Computed values

Q: What does HSE06 give for the Ta–La complex (Ta_Zr–La_Zr) in baddeleyite (ZrO2) (charge -1, spin 1/2, about C1 symmetry, nucleus: Zr with 7 O at 2.02 to 2.29 Å, 3.96 Å from the atom with the most spin) (remark: hardly checked against measurements for such a metal; the isotropic part is numerically unsure by about 3 MHz; the isotropic part lacks core polarization)?
A: The isotropic ⁹¹Zr hyperfine coupling a is 4.51 MHz.

Q: What does rev-vdW-DF2 give for the band of the symmetric C-H stretch of CH3 bonded to O (one mode per cell) at the reacting site before the step OMe* + H* → MeOH (earlier: MeOH dissociates at a bond to H) on bare Mo(110) (1.1 nm² cell) (remark: such values missed their lab check in r2SCAN+rVV10)?
A: The harmonic wavenumber is 2921 cm-1.

Task: estimate the rev-vdW-DF2 result for the reaction SiH3N(CH3)2* → SiH2N(CH3)2* + H* on Si-terminated CoSi2(111) precovered with 4.0 (Cp) per nm² (1.49 nm² cell) (remark: this method missed its lab check on clean surfaces' barriers; the layer has a lower arrangement that the search missed; the saddle has no imaginary mode on a rigid slab; the layer rearranges into a higher form than its reference, and a lower one may exist).
Answer: energy of the transition state relative to the gas-phase reactant 0.65 eV

Q: What does HSE06 give for near-interface In_Al in an a-Al2O3/a-InGaZnO4 stack (2.0 Å into the amorphous Al2O3 from interface 2, at a site bonded to 4 O, Fermi level at the VBM of amorphous InGaZnO4, against tetragonal In and fcc Al) (remark: one site in one model; a hybrid's energy for a metal is a doubtful reference; not checked against measurements)?
A: The formation energy (charge 0) is 5.02 eV.

Task: estimate the r2SCAN-D4//ωB97X-D3(BJ) result for the gas-phase reaction MoCp2 + C6H5OH → MoH(OC6H5)Cp2 (second reactant: a molecular model of a phenolic hydroxyl; surface modeled: an oxidised carbon mask, or a resist) (remark: not checked against measurements).
Answer: activation enthalpy at 298 K (from separated reactants, singlet path) 15.4 kJ/mol

Q: What does r2SCAN-D4/SMD//B3LYP-D4 give for OH⁻-induced rupture of the Si-O linkage in the Si(OSiH3)2(OH)-OH cluster (a model of SiO2) in aqueous solution (3 further explicit waters, etchant at 1 mol/L, associative path) (remark: this method missed its lab check; the change with temperature is unreliable)?
A: The log10 of the Eyring rate per bond in s⁻¹ (80 °C, 1 mol/L of etchant) is 4.1.

Task: estimate the HSE06 result for Cr on Al's site in wurtzite AlN [P63mc] (charge +1, spin 1, about C3v symmetry, nucleus: Al with 4 N at 1.88 to 1.93 Å, 3.11 Å from the atom with the most spin, mean of 3 alike).
Answer: quadrupole coupling eQVzz/h of ²⁷Al 3.63 MHz, field-gradient asymmetry η 0.60, net spin on the atom (in its Voronoi cell) 0.005 electrons, net s spin on the atom (in its PAW sphere) 0.001 electrons, net p spin on the atom (in its PAW sphere) 0.002 electrons and net d spin on the atom (in its PAW sphere) 0.001 electrons

Task: estimate the r2SCAN result for an O atom (neighbours Zn at 1.91 Å (which has 4 O), Zn at 2.02 Å (4 O), Zn at 2.03 Å (4 O), In at 2.19 Å (5 O)) in amorphous In-Ga-Zn oxide (In:Ga:Zn = 1:1:2) (defect-free, quenched sample 8) (remark: not checked against measurements; a learned potential made the glass).
Answer: initial-state O 1s binding-energy shift (relative to its element's mean in the defect-free film) 0.52 eV

Q: What does rev-vdW-DF2 give for the bond-breaking step that turns adsorbed SiHF into adsorbed SiH plus fluorine adatom on Si/Ti-terminated Ti5Si3(0001) (remark: the program warned about an electronic state; the barrier may be too low, as DFT didn't follow the whole path)?
A: The F-Si distance in the transition state (breaking bond) is 2.31 Å, the magnitude of the transition state's imaginary frequency (rigid slab) is 151 cm-1, the net Bader charge on the adsorbate in the transition state is -1.11 e and the zero-point correction to the forward barrier is -0.03 eV.

Q: What does rev-vdW-DF2 give for the band of the bend of CH bonded to two C and two Ru (one mode per cell) at the reacting site after the step RuCp2 → C10H9Ru* + H* (RuCp2 dissociates at a C-H bond of a ring) on Ru(0001) with hcp-site O at one-quarter-monolayer coverage in a (2×2) arrangement (1.0 nm² cell) (remark: such values missed their lab check in r2SCAN+rVV10; the product may have lower forms)?
A: The harmonic wavenumber is 718 cm-1.

Task: estimate the harmonic transition-state theory on r2SCAN+rVV10//rev-vdW-DF2 result for bond scission in adsorbed CHC yielding C2* + H* on the Si/Ti-terminated (131) plane of the C54 polymorph of TiSi2 (Miller indices for a < b < c) (remark: the same calculation in rev-vdW-DF2 missed its lab check on barriers).
Answer: log10 of the forward rate constant in s⁻¹ (200 °C) 3.6, log10 of the forward rate constant in s⁻¹ (300 °C) 5.3, log10 of the forward rate constant in s⁻¹ (400 °C) 6.5 and log10 of the backward rate constant in s⁻¹ (300 °C, per site at unit coverages) 6.1

Task: estimate the LAK with a full core hole on r2SCAN geometries result for an O atom (of a hydroxyl; neighbours Ga at 1.89 Å (which has 4 O), Ga at 1.89 Å (4 O); H at 0.973 Å; 0.97 Å from the defect) at interstitial H (charge +1; as a hydroxyl; nearest metals Ga at 2.4 Å, Ga at 2.4 Å, Ga at 2.8 Å, Ga at 3.0 Å and Ga at 3.1 Å) in amorphous oxide of Ga and Zn in the atomic ratio 5:1 (1 eV broadening, energy scale calibrated to ZnO's measured peak) (remark: not checked against measurements; a learned potential made the glass).
Answer: peak cross-section of the O K-edge absorption (the only peak) 1.93 Mb

Q: What does PBEsol give for the band of the symmetric C-H stretch of CH2 bonded to two C (mixed with the symmetric C-H stretch of CH3 bonded to C; one mode per cell) at the reacting site after the step O-H* + O-Si(nPr)Cl2* → (O)2Si(nPr)Cl* + HCl (earlier: Si(nPr)Cl3 binds at O-H and loses Cl as HCl) on amorphous SiO2 with 4.1 OH/nm² (1.5 nm² cell) (remark: not checked against measurements; one small patch, and a learned potential made the glass; the product may have lower forms)?
A: The infrared intensity (per cell, field normal to the surface) is 15 km/mol.

Task: estimate the HSE06 result for nitrogen vacancy near the Al2SiO5/GaN(0001) interface (6.1 Å into the GaN from interface 2, the N face, (000-1), of GaN against Al2SiO5, at a site bonded to 4 Ga) (remark: one site in one model; a metastable level; this method missed its lab check).
Answer: vertical level above valence band of GaN (charge 0 to -1) 3.93 eV, relaxation energy after the vertical transition (charge 0 to -1) 0.72 eV, vertical level above valence band of GaN (charge -1 to 0) 2.43 eV, relaxation energy after the vertical transition (charge -1 to 0) 0.78 eV and mass-weighted displacement ΔQ between the charge states (0/-1) 3.2 amu^½ Å

Task: estimate the rev-vdW-DF2 result for the OH adsorbate on Ir(100).
Answer: net Bader charge on the adsorbate -0.40 e, work function change on adsorption (one adsorbate per 1.19 nm²) -0.16 eV and highest harmonic wavenumber of the adsorbate 3562 cm-1

Q: What does PBEsol on r2SCAN geometries give for Nb on Hf's site (2.2 Å into the monoclinic HfO2(001) from the electrode's outer plane; nearest its centre are Nb at 0.0 Å, O at 1.9 Å and O at 2.0 Å) in a stack of Ti3AlC–monoclinic HfO2–Ti3AlC junction with all three layers (001)-oriented (remark: atoms' shifts narrowly missed their lab check; one small model of the interface; the stack's own moments are left out)?
A: The initial-state O 1s binding-energy shift caused by the defect (one atom 1.9 Å from the defect's centre) is 0.58 eV, the initial-state O 1s binding-energy shift caused by the defect (mean over 2 atoms 2.0 Å from the defect's centre) is 0.17 eV, the initial-state Al 2p binding-energy shift caused by the defect (one atom 2.7 Å from the defect's centre) is -0.39 eV, the initial-state O 1s binding-energy shift caused by the defect (one atom 2.7 Å from the defect's centre) is -0.61 eV, the initial-state Ti 2p binding-energy shift caused by the defect (one atom 2.9 Å from the defect's centre) is -0.18 eV and the initial-state Ti 2p binding-energy shift caused by the defect (one atom 3.1 Å from the defect's centre) is -0.19 eV.